VIrCoAl [F4̄3m] was studied in SevenNet-0 (machine-learned potential) (remark: without LO-TO splitting), where its highest-frequency Γ mode without LO–TO splitting equals 258 cm^-1.

Within rev-vdW-DF2, WMoS₂Te₂ [Pm] (remark: without LO-TO splitting) is found to have a highest-frequency Γ mode without LO–TO splitting of 394 cm^-1.

BeAg₂SnS₄ [I4̄2m] was studied in PET-OMat-S (machine-learned potential) (remark: without LO-TO splitting), where its highest-frequency Γ mode without LO–TO splitting equals 523 cm^-1.

V₂Fe₃Al [P4/mmm] was studied in r²SCAN (remark: without LO-TO splitting), where its highest-frequency Γ mode without LO–TO splitting equals 400 cm^-1.

CoNiSn₄ [R3̄m] was studied in PET-OMat-S (machine-learned potential) (remark: without LO-TO splitting), where its highest-frequency Γ mode without LO–TO splitting equals 181 cm^-1.

Ba₃MgAg₂ [P4/mmm] was studied in SevenNet-l3i5 (machine-learned potential) (remark: without LO-TO splitting), where its highest-frequency Γ mode without LO–TO splitting equals 143 cm^-1.

ScRhPtIn [I4̄m2] was studied in GGA-PBEsol (remark: without LO-TO splitting), where its highest-frequency Γ mode without LO–TO splitting equals 257 cm^-1.

Within MACE-MPA-0 (machine-learned potential), Sc₂Ti₂Sn₂O [I4/mmm] (remark: without LO-TO splitting) is found to have a highest-frequency Γ mode without LO–TO splitting of 383 cm^-1.

Ba5Bi2O2 [C2/m] was studied in GGA-PBEsol (remark: without LO-TO splitting), where its highest-frequency Γ mode without LO–TO splitting equals 319 cm^-1.

TiTaW4 [Cmmm] was studied in GGA-PBEsol (remark: without LO-TO splitting), where its highest-frequency Γ mode without LO–TO splitting equals 267 cm^-1.

Within PET-OMat-S (machine-learned potential), GaGe₂Sb [I4̄2d] (remark: without LO-TO splitting) is found to have a highest-frequency Γ mode without LO–TO splitting of 253 cm^-1.

Sc₂InSe [P6₃/mmc] was studied in PET-OMAD-S (machine-learned potential) (remark: without LO-TO splitting), where its highest-frequency Γ mode without LO–TO splitting equals 278 cm^-1.